HSE06 on r²SCAN+rVV10 geometries gives t-phase Hf₀.₅Zr₀.₅O₂ (space group P42/nmc) with 6.25 cation% Sr and 12.5 cation% Nb (fully relaxed, single Hf₁₃Zr₁₃Nb₄Sr₂O₆₄ SQS) (remark: not checked against measurements; the tetragonal cell is distorted, and is tetragonal only on average) a HOMO offset relative to the polar orthorhombic Pca2_1 phase, with levels aligned at the anions of -0.02 eV and a CBO with respect to the polar Pca21 phase, aligned at the anions of 0.23 eV.